Calculated properties

Crystal & Space group & Case & Method & Result \\
\hline
cubic SnMg$_{6}$SiNF & F$\bar{4}$3m & [111] axis strained uniaxially by -1.6% & vdW-DF3-opt1 & strain energy 1.425 meV/atom; uniaxial tensile stress (negative in compression) -1.724 GPa \\
orthorhombic AgC$_{2}$N$_{3}$ & Pnma & under biaxial strain of +1.5% in the (001) plane & r2SCAN & strain energy 0.138 meV/atom; mean in-plane stress (negative in compression) 0.345 GPa \\
trigonal Pb$_{3}$Al$_{2}$La$_{2}$Ge & P3m1 & [11$\bar{2}$0] axis strained uniaxially by -0.8% & PET-OMAD-S (machine-learned potential) & strain energy 0.056 meV/atom; uniaxial tensile stress (negative in compression) -0.164 GPa \\
orthorhombic WTa$_{7}$ & Cmmm & +2% uniaxial deformation along [100], cell otherwise fixed & EAM (force field) & strain energy 6.038 meV/atom; uniaxial tensile stress (negative in compression) 5.433 GPa \\
rhombohedral Al$_{4}$GaN$_{2}$P$_{3}$ & R3m & under biaxial strain of +1.6% in the (10$\bar{1}$0) plane & PBEsol & strain energy 5.111 meV/atom; mean in-plane stress (negative in compression) 3.246 GPa \\
triclinic VNb$_{3}$O$_{10}$ & P1 & under biaxial strain of -0.8% in the (001) plane & PET-OMAD-S (machine-learned potential) & strain energy 0.919 meV/atom; mean in-plane stress (negative in compression) -1.644 GPa \\
CuAgB2Se4 & I-4 & +1.5% biaxial strain in the (001) plane, other dimensions held & PET-MAD-S 1.6 (machine-learned potential) & strain energy 4.519 meV/atom; mean in-plane stress (negative in compression) 2.573 GPa \\
monoclinic Ni$_{7}$Nb$_{2}$ & C2/m & shear strain of +1.5% between the [100] and [010] directions & MACE-MPA-0 (machine-learned potential) & strain energy 0.860 meV/atom; shearing stress (τ) 1.485 GPa \\
stannite SnCdCu$_{2}$S$_{4}$ & I$\bar{4}$2m & [100] axis strained uniaxially by -1% & r2SCAN & strain energy 0.296 meV/atom; uniaxial tensile stress (negative in compression) -0.417 GPa \\
monoclinic La$_{6}$GeTe$_{3}$S$_{2}$ & C2/m & +2.4% uniaxial deformation along [010], cell otherwise fixed & PET-OMat-S (machine-learned potential) & strain energy 5.026 meV/atom; uniaxial tensile stress (negative in compression) 2.136 GPa \\
AlB2-type CrB$_{2}$ & - & under biaxial strain of -1% in the (0001) plane & MACE-MPA-0 (machine-learned potential) & strain energy 3.193 meV/atom; mean in-plane stress (negative in compression) -6.886 GPa \\
orthorhombic Rb$_{2}$SiSb$_{2}$ & Ibam & biaxially strained by +1% in the (010) plane, cell otherwise fixed & PBEsol & strain energy 1.094 meV/atom; mean in-plane stress (negative in compression) 0.448 GPa \\